Task: estimate the GGA-PBEsol result for HfCoNiSi3 [No. 160] (external pressure of 8 GPa).
Answer: calculated bandgap energy 0.00 eV

Task: estimate the vdW-DF-cx result for ZnCN2 [No. 166] ((11-20) biaxial strain, ε = -2.4%).
Answer: calculated minimum direct band gap 3.515 eV

Q: What does r2SCAN+rVV10 give for Ba2IrH5 [No. 107] (remark: doubtful)?
A: The harmonic mean of the directional hole effective masses is 3.913 mₑ.

Task: estimate the r²SCAN result for ordered Ca2Mg0.5Zn0.5O3 [No. 12].
Answer: volume 12.3 Å3/atom

Task: estimate the r²SCAN result for HfAg2 [P4/nmm] (at 7.5 GPa).
Answer: a-axis lattice constant 3.101 Å, unit-cell edge length c 11.13 Å, mass density 12.23 g/cm^3, mean nearest-neighbor separation 2.839 Å, minimum first-shell coordination distance d_min of Ag 2.789 Å and maximum first-shell Ag–neighbour separation r_max 3.451 Å

Q: What does r2SCAN+rVV10 give for ordered GaP0.5Sb0.5 [No. 8]?
A: The volume is 24.0 Å3/atom.

Task: estimate the GGA-PBEsol result for ZrSi2C3 [No. 44].
Answer: enthalpy of formation -0.05 eV/atom

Q: What does r²SCAN give for ordered Mg0.75Cd0.25S0.25Te0.75 [No. 160] (remark: without LO-TO splitting)?
A: The highest optical phonon frequency at Γ is 296 cm^-1.

Task: estimate the vdW-DF-cx result for Ba2ZrPbO6 [No. 87].
Answer: enthalpy of formation -2.78 eV/atom

Q: What does PET-MAD-S 1.6 (machine-learned potential) give for TiWAlC [No. 164]?
A: The Hill shear modulus is 113.1 GPa, the Young's modulus (Voigt–Reuss–Hill average) is 273.3 GPa, the second-order elastic constant C11 is 281.7 GPa, the second-order elastic constant C12 is 63.42 GPa, the second-order elastic constant C13 is 106.2 GPa and the second-order elastic constant C33 is 297.8 GPa.

Task: estimate the HSE result for GaGe [No. 36] (remark: doubtful: it includes the strain energy of another functional's geometry).
Answer: enthalpy of formation 0.07 eV/atom

Q: What does GGA-PBEsol give for HfZr4Ag [P4/mmm]?
A: The bulk modulus B is 105 GPa.

Q: What does HSE give for In6WO12 [No. 148] (uniaxial strain ε = -1.2% along [0001])?
A: The calculated bandgap energy is 3.75 eV.

Task: estimate the r2SCANh result for Cu2ZnSnS3Se [P1] (+2% uniaxial strain along [010], other dimensions held).
Answer: calculated bandgap energy 0.95 eV

Q: What does r²SCAN give for W4NbC5 [No. 38]?
A: The mass density is 13.88 g/cm^3, the mean nearest-neighbor separation is 2.202 Å, the a-axis lattice constant is 2.841 Å, the b lattice parameter is 14.70 Å, the unit-cell edge length c is 5.088 Å and the mean distance between the niobium site and the 6 closest atoms is 2.255 Å.

Task: estimate the EAM (force field) result for Ti2CuPd5 [No. 139] ((001) biaxial strain, ε = -3.6%).
Answer: volume 15.1 Å3/atom

Task: estimate the DD-PBE0 result for ordered Al0.4In0.2Ga0.4As [No. 8] ((010) biaxial strain, ε = +2.4%).
Answer: calculated minimum direct band gap 0.770 eV

Q: What does LDA give for Na4H2O2BrCl [No. 6]?
A: The average electron effective mass is 0.36 mₑ.

Task: estimate the CHGNet 0.3.0 (machine-learned potential) result for BaMnWO6 [No. 149] (uniaxial strain ε = +1% along [11-20]).
Answer: elastic strain energy 0.381 meV/atom and uniaxial stress (tension positive) 0.845 GPa

Task: estimate the GGA-PBEsol result for ZnCdSn3O8 [No. 8] (uniaxial strain ε = +1% along [010]).
Answer: lowest zone-center optical phonon frequency (negative if imaginary) 94.76 cm^-1

Q: What does r²SCAN give for CsPbBr3 [R-3c]?
A: The enthalpy of formation is -1.61 eV/atom.

Q: What does HSE give for CaInAlF6 [No. 149]?
A: The volume is 17.5 Å3/atom.

Task: estimate the PET-OMat-S (machine-learned potential) result for ordered CdS0.6Te0.4 [No. 44].
Answer: enthalpy of formation -0.55 eV/atom

Task: estimate the MACE-MPA-0 (machine-learned potential) result for ordered Ba0.5Sr0.25Ca0.25 [No. 216] (remark: without LO-TO splitting).
Answer: highest optical phonon frequency at Γ 106 cm^-1

Task: estimate the GGA-PBEsol result for InPd [No. 194] (at the lattice parameters of InCu).
Answer: lowest zone-center optical phonon frequency (negative if imaginary) 104.3 cm^-1

Task: estimate the RPA@r2SCAN result for SrCuSF [No. 129].
Answer: enthalpy of formation -2.35 eV/atom

Task: estimate the GGA-PBEsol result for rock-salt SrS [Fm-3m].
Answer: calculated minimum direct band gap 2.770 eV
As measured, it has a smallest direct gap of 4.83 eV (NaCl structure, 2 K, at X).

Task: estimate the HSE result for MgLaRh4 [No. 216].
Answer: calculated bandgap energy 0.00 eV

Task: estimate the GGA-PBEsol result for Sr4Ir2Pt2C3N [No. 69] (remark: without LO-TO splitting).
Answer: highest optical phonon frequency at Γ 944 cm^-1

Q: What does PET-OMAD-S (machine-learned potential) give for ScTiCu4GeAl [No. 123]?
A: The second-order elastic constant C44 is 62.11 GPa, the Poisson's ratio (Hill) is 0.367, the longitudinal sound speed in the polycrystalline material is 4.931 km s⁻¹, the transverse wave speed c_T in a polycrystalline solid is 2.257 km s⁻¹ and the Debye temperature derived from elastic moduli is 316.1 K.

Q: What does SevenNet-0 (machine-learned potential) give for La2NiAg [No. 123]?
A: The second-order elastic constant C11 is 71.56 GPa, the second-order elastic constant C12 is 42.93 GPa, the second-order elastic constant C13 is 43.59 GPa, the second-order elastic constant C33 is 75.50 GPa and the second-order elastic constant C44 is -105.6 GPa.

Q: What does r²SCAN give for ordered Mg0.25Zn0.75O [No. 156] (uniaxial strain ∥ [0001]: +2.25%, transverse dimensions constant)?
A: The mean nearest-neighbor separation is 1.987 Å, the minimum first-shell coordination distance d_min of Mg is 1.974 Å and the maximum first-shell Mg–neighbour separation r_max is 1.997 Å.